DFT results

Formula & Symmetry & Case & Functional & Remark & Result \\
\hline
Ti$_2$AlN MAX phase & - & Ag$_{\mathrm{Al}}$ defect, 25% Ag doping & HISS & - & average DOS within approximately ±0.4 eV of the Fermi level 0.308 states/eV per atom \\
trigonal Cd$_2$ZnSe$_3$ & P31m & As$_{\mathrm{Se}}$ defect (next to 3 Cd and 1 Zn), 1 out of 18 & PET-OMat-S (machine-learned potential) & - & substitutional energy 1.65 eV \\
hexagonal TiPo (11$\bar{2}$0) surface & P6$_3$/mmc & 9.3 Å thick layer & rev-vdW-DF2 & - & vacuum work function 4.01 eV \\
tetragonal ZrTaCoSi$_2$ & I$\bar{4}$m2 & - & DFT (PBEsol) & without LO-TO splitting & ω$_{max}$(Γ) 518 cm^-1 \\
monoclinic SbAsTe$_3$ & C2/m & 2D sheet, 1-layer & DFT-LDA & - & electron affinity χ 4.26 eV \\
rhombohedral Li$_4$BaAs$_2$ & R$\bar{3}$m & - & r2SCAN meta-GGA & - & a 4.473 Å; c-axis length 25.07 Å \\
orthorhombic MnPd$_2$Au$_3$Ni$_6$ & Pmm2 & - & BEEF-vdW & - & average DOS within approximately ±0.4 eV of the Fermi level 1.348 states/eV per atom; spin polarization around the Fermi energy -42.83 %; maximum site-projected spin moment 3.430 μ_B \\
orthorhombic CuCoSnS$_4$ & Imma & - & PBEsol+DMFT & - & maximum long-time d-shell magnetic moment in the paramagnetic phase 0.056 μ_B; highest instantaneous on-site magnetic moment of the d electrons 1.289 μ_B \\
Ga3AlAs2Sb2 & Cmm2 & neutral Al-on-As antisite, 32-atom cell & HSE06 hybrid DFT & - & calculated electronic gap between occupied and empty levels 0.000 eV; calculated widest band gap in the vicinity of the Fermi level 0.214 eV \\
monoclinic Mg$_2$IrZn$_2$ & C2/c & - & DFT (PBEsol) & - & volume 15.4 Å³/atom \\
tetragonal YRhNiB$_2$C & I$\bar{4}$m2 & - & DFT-LDA & - & calculated energy gap 0.00 eV \\
ordered PtS$_{1.5}$Se$_{0.5}$ & - & 2D sheet & DFT (PBEsol) & doubtful & electron affinity χ 4.74 eV \\